DFT results

Calculations on the band of the umbrella of GeH3 bonded to Ge (2 modes per cell) at the reacting site after the step Ge2H6(g) → GeH3* + GeH3* (at the two atoms of one dimer (bare Ge and bare Ge)) on otherwise H-passivated Si(001)-(2×1) surface (2.4 nm² per periodic cell) with r2SCAN+rVV10 (remark: the product may have lower forms) yield an intensity-weighted harmonic frequency ΣI_iω_i/ΣI_i of 764 cm⁻¹ and a harmonic wavenumber ν̃ of the deuterated analogue (D instead of H) of 548 cm⁻¹.